Computed values

Formula & Symmetry & Method & ΔEf [eV per atom] \\
\hline
Nb4S7Se & Cm, no. 8 & PBE+D3(BJ) & -1.12 \\